First-principles data

When the (100) facet of AuCuZn2 [Pmmn, No. 59] (4.4-Å-thick slab) is calculated with DFT (r2SCAN), the surface energy is 0.95 J/m².
When the (110) facet of Mn4FePtNi4 [P4/m, No. 83] (18.8-Å-thick slab) is calculated with hybrid DFT (HSE06) (remark: doubtful: it includes the strain energy of another functional's geometry), the surface energy is 1.78 J/m².
We ran DFT (r2SCAN) on KPrTe4 [P4/nbm, No. 125] and found that its density of states within about 0.4 eV of the Fermi level is 0.795 states/eV per atom, its spin polarisation near the Fermi level is 88.30 % and its largest spin moment on one atom is 1.946 μB.
When the (111) facet of Mg2Sc6O [Fm-3m, No. 225] (10.4-Å-thick slab) is calculated with DFT (PBEsol), the work function is 3.89 eV.
When the (11-20) facet of CdIn4As4Se [R3m, No. 160] (4.3-Å-thick slab) is calculated with hybrid DFT (HSE06), the computed band gap is 2.18 eV.
We ran DFT (PBEsol) on the (100) surface of CrAsTe [Pca21] (6.3 Å film) and found that its electron affinity is 4.56 eV.
We ran hybrid DFT (HSE06) on the (010) surface of Li3Tl2Br5 [C2/m] (6.3 Å film) and found that its mean distance to the nearest neighbour is 2.603 Å, its distance between the film's outermost nuclei is 4.475 Å and its shortest distance between two atoms is 2.376 Å.
We ran DFT (PBEsol) on Nb substituting for Sb (Nb_Sb) in tellurantimony (Sb2Te3) (1 out of 14) and found that its computed gap between filled and empty levels is 0.000 eV.
We ran hybrid DFT (HSE06) on the (110) surface of Hf2Nb3TiC6 [C2/m] (9.0 Å film) and found that its density of states within about 0.2 eV of the Fermi level is 0.204 states/eV per atom.
When the (11-20) facet of La3ZnN [R-3c, No. 167] (10.6-Å-thick slab) is calculated with DFT (PBEsol), the work function is 2.29 eV.
When In substituting for Zn (In_Zn) (site 2 of 2) in ordered Cd0.25Hg0.25Zn0.5Se [P1, No. 1] (1 out of 8) is calculated with DFT (r2SCAN), the lattice constant a is 4.215 Å, the lattice constant b is 7.282 Å, the lattice constant c is 7.328 Å, the mean distance from the doped site to its 4 nearest neighbours is 2.723 Å and the change in volume per atom is 2.627 %.
We ran PBEsol+SOC on a neutral W vacancy in FrLiWO4 [I-4] (28-atom cell) and found that its largest orbital moment on one atom, in size is 0.002 μB.
We ran optPBE-vdW on the (110) facet of Au2Ag12In5 [C2/m, No. 12] (13.3-Å-thick slab) and found that its work function is 4.44 eV.
We ran DFT (PBEsol) on the (11-20) facet of BaNi3 [R-3m, No. 166] (6.1-Å-thick slab) and found that its density of states within about 0.2 eV of the Fermi level is 1.228 states/eV per atom, its spin polarisation near the Fermi level is -48.29 % and its largest spin moment on one atom is 0.521 μB.
We ran DFT (r2SCAN) on the (010) surface of La3GeS2 [Immm] (8.9 Å film) and found that its mean distance to the nearest neighbour is 2.950 Å, its distance between the film's outermost nuclei is 6.079 Å and its shortest distance between two atoms is 2.885 Å.
We ran hybrid DFT (HSE06) on the (010) facet of ordered In0.5Al0.5P0.5Sb0.5 [Cc, No. 9] (12.7-Å-thick slab) and found that its computed band gap is 1.55 eV.
When the (010) facet of Mg2GeO4 [Pbam, No. 55] (4.5-Å-thick slab) is calculated with hybrid DFT (HSE06), the surface energy is 1.50 J/m².
We ran PET-OMAD-S (machine-learned potential) on BeHg3S4 [P-43m, No. 215] and found that its volume is 21.9 Å³ per atom.
We ran DFT (PBEsol) on Cu substituting for Co (Cu_Co) in Mg2RuCoSb2 [C2/c, No. 15] (1 out of 4) and found that its substitution energy is 0.26 eV.
We ran r²SCAN-L on Au substituting for Cu (Au_Cu) in Ti2CuAl3 [P3m1, No. 156] (1 out of 4) and found that its density of states within about 0.4 eV of the Fermi level is 0.690 states/eV per atom.
When a free-standing 2D crystal of Sb6Se4Te5 [C2/m, No. 12] (1-layer-thick film) is calculated with rVV10, the hole mass (harmonic mean over directions) is 0.326 m_e.
When the (100) surface of MgMnSi [P4/nmm] (9.5 Å film) is calculated with DFT (PBEsol), the density of states within about 0.2 eV of the Fermi level is 0.701 states/eV per atom, the spin polarisation near the Fermi level is -13.32 % and the largest spin moment on one atom is 2.506 μB.
We ran optB86b-vdW on the (100) facet of Mg2TaN3 [Cmc21, No. 36] (10.1-Å-thick slab) and found that its ionization energy is 4.90 eV.
When Si substituting for Ru (Si_Ru) in RuB2 [Pmmn, No. 59] (25% Si-doped) is calculated with WC, the density of states within about 0.4 eV of the Fermi level is 0.336 states/eV per atom.
We ran hybrid DFT (HSE06) on a neutral Y monovacancy (V_Y) (site 2 of 2) in ordered YIn1.5Al1.5N4 [P-4, No. 81] (32-site supercell) and found that its computed widest gap near the Fermi level is 0.800 eV, its net spin moment of the cell is 3 μB and its largest spin moment on one atom is 0.591 μB.
When BaSr2Sc2O6 [I4/mmm] is calculated with hybrid DFT (HSE06), the volume is 15.7 Å³ per atom.
When Cd substituting for Tl (Cd_Tl) in TlSn2Br5 [Fmmm, No. 69] (1 out of 4) is calculated with PBEsol+SOC, the net spin moment of the cell is 1 μB, the largest spin moment on one atom is 0.311 μB and the largest orbital moment on one atom, in size is 0.001 μB.
We ran vdW-DF-cx on a neutral O interstitial in Hf2WIrO8 [Cmmm] (24-atom cell, from the pure elements) (remark: doubtful: it includes the strain energy of another functional's geometry) and found that its formation energy is -1.57 eV.
When As substituting for Si (As_Si) (next to 5 Ni, 2 Pd and 2 Pt) in PtPd2Ni5Si4 [Pm, No. 6] (1 out of 8) is calculated with SOGGA11, the density of states within about 0.4 eV of the Fermi level is 0.289 states/eV per atom.
When Cr substituting for Mn (Cr_Mn) in theta-MnN (1 out of 16) is calculated with hybrid DFT (HSE06), the substitution energy is -0.75 eV.
We ran DFT (PBEsol) on a neutral Rh monovacancy (V_Rh) (4-fold site) in Ti2FeRh5B2 [P4/mbm, No. 127] (40-site supercell) and found that its density of states within about 0.4 eV of the Fermi level is 0.706 states/eV per atom and its largest spin moment on one atom is 3.101 μB.
We ran DFT (PBEsol) on the (11-20) facet of ZnMoN2 [P63mc, No. 186] (4.3-Å-thick slab) and found that its electron affinity is 4.67 eV.